Simulation summary

| compound | space group | case | theory | remark | result |
|---|---|---|---|---|---|
| Sc7Rh2Se2 | - | thin (010)-oriented layer, film thickness ~14 Å, plane indexed on the ordered lattice, Co replacing the outermost Rh atoms | DFT-HSE06 | - | magnetic moment 0.1 Bohr magnetons per atom |
| HfPdSi | Pnma | neutral Si on the Pd site, supercell size: 24 atoms, reference: pure elements | DFT-r2SCAN | - | energy of formation 2.0 eV |
| Mg4Ce2PtNi | Pm | - | PBEsol+SOC | - | largest single-site spin moment (m_max) 0.420 μB; highest atom-resolved orbital moment m_L in absolute value 0.432 μB |
| AuCu5Sn4 | P1 | neutral Cu interstitial, 30-site supercell | DFT-r2SCAN | - | density of states within about 0.4 eV of the Fermi energy 0.303 states/eV per atom |
| TlCrVI6 (11-20) surface | P312 | 3.5 Å thick film | LDA+U+SOC | doubtful: a label or description may not fit the structure that was computed | electron affinity (EA) 4.5 eV |
| ordered Sr4Te0.5Se2.5 | C2/m | - | DFT-PBEsol | - | formation energy from the elements -1.7 eV atom⁻¹ |
| HfTiSb | P4/nmm | neutral Hf on the Sb site, supercell size: 24 atoms, reference: pure elements | DFT-HSE06 | doubtful: it includes the strain energy of another functional's geometry | energy of formation 4.2 eV |
| SnPt3Se8 | P2/m | neutral Pt vacancy (site 2 of 3), 24-atom cell, from the pure elements | rev-vdW-DF2 | doubtful: it includes the strain energy of another functional's geometry | energy of formation 3.2 eV |
| MgZr6Bi2 | P31m | neutral Mg interstitial, 27-atom cell, from the pure elements | DFT (LDA) | doubtful: it includes the strain energy of another functional's geometry | energy of formation 2.0 eV |
| ordered HgSe0.5Te0.5 (100) surface | P-4m2 | 15.7 Å thick film | HISS+SOC | - | electron affinity (EA) 4.7 eV |
| HfAgZn | P-62m | - | DFT-PBEsol | - | lattice constant a 7.743 Å; c 2.954 Å; ρ_calc 11.42 g/cc; average nearest-neighbor distance 2.774 Å; shortest interatomic contact 2.732 Å |
| Zr2Cu2GeSiP2 | P-4m2 | neutral P on the Cu site (site 2 of 2), supercell size: 32 atoms, reference: pure elements | MS-PBEl | doubtful: it includes the strain energy of another functional's geometry | energy of formation 3.0 eV |
| Cu2ZnSiSSe3 (010) surface | Cm | 7.7 Å thick film | DFT-HSE06 | - | average nearest-neighbor distance 2.259 Å; separation of the film's two opposite outermost atomic planes 8.039 Å; shortest interatomic contact 2.163 Å |
| TaRu3Co2Al4 | Amm2 | neutral Co monovacancy (next to 8 Al, 4 Co and 2 Ru), 40-site supercell | DFT-PBEsol | - | average displacement of first-nearest-neighbor atoms away from the defect site 0.007 Å; maximum host-atom displacement Δr_max 0.060 Å |
| AlPSSe3 | P1 | I substituting for S, 1 in 8 | WC | doubtful | calculated maximum gap around the Fermi energy 0.840 eV |
| Sr2CuO3 | Immm | P substituting for O (next to 2 Cu), 1 in 15 | DFT-HSE06 | doubtful: the cells may be in different spin or electronic states, so their differences needn't come from the stated change | substitution energy E_sub 5.0 eV |
| Hf6Sb2As (10-10) surface | P-62m | 6.5 Å thick film | DFT-r2SCAN | - | average nearest-neighbor distance 2.779 Å; separation of the film's two opposite outermost atomic planes 4.580 Å; shortest interatomic contact 2.700 Å |
| ScHf2N3 | P-3m1 | vanadium substituting for Hf, 1/8 substitution | DFT-HSE06 | - | density of states within about 0.4 eV of the Fermi energy 0.193 states/eV per atom; spin polarisation in the vicinity of the Fermi level -2.14 %; total spin magnetic moment of the cell 2.457 μB; largest single-site spin moment (m_max) 2.126 μB |
| TaSiGe2 | P-4m2 | - | WC | - | density of states within about 0.4 eV of the Fermi energy 0.730 states/eV per atom |
| Pd3Sb2S2 | I213 | - | DFT-PBEsol | - | density of states within about 0.4 eV of the Fermi energy 0.284 states/eV per atom |
| Sc4GeO8 | C2/m | - | DFT (LDA) | doubtful: it includes the strain energy of another functional's geometry | formation energy from the elements -3.4 eV atom⁻¹ |
| Sn2SiGe3 | Pmm2 | - | TM | - | density of states within about 0.4 eV of the Fermi energy 0.096 states/eV per atom |
| LuCuO3 | R-3c | - | WC | - | density of states within about 0.4 eV of the Fermi energy 0.278 states/eV per atom |
| VAu3 (100) surface | P4/nmm | 4.7 Å thick film | DFT-HSE06 | - | calculated band gap E_g 0.0 eV |
| Au2Ag3 | Fdd2 | (010) surface, 10.5 Å film | DFT-r2SCAN | doubtful: the cells may differ in a second way, such as a distortion that only some of them made, so their differences needn't come from the stated change | surface energy 0.9 J/m2 |
| NbW3S3Se5 | P3m1 | neutral Nb-on-W antisite (site 3 of 3), 36-atom cell, from the pure elements | PET-OMAD-S (machine-learned potential) | doubtful: it includes the strain energy of another functional's geometry | energy of formation -1.1 eV |
| Ta5Ru3 | P4/mmm | Hf substituting for Ta (site 3 of 3), 1/20 substitution | DFT-HSE06 | - | density of states within about 0.4 eV of the Fermi energy 0.651 states/eV per atom |
| Sr2Au | I4/mcm | Cu substituting for Au, 1 in 8 | PET-OMat-S (machine-learned potential) | - | substitution energy E_sub 1.7 eV |
| LiBeAs (11-20) surface | P63mc | 9.6 Å thick film | rev-vdW-DF2 | - | calculated band gap E_g 0.7 eV |
| V3Ag2 | Fmmm | - | DFT-HSE06 | - | calculated band gap E_g 0.0 eV |
| Cs2NaVF6 | R-3m | - | DFT-r2SCAN | - | largest single-site spin moment (m_max) 1.676 μB |
| AuZn5 (10-10) surface | P-62m | 4.1 Å thick film | DFT-HSE06 | - | WF 3.9 eV |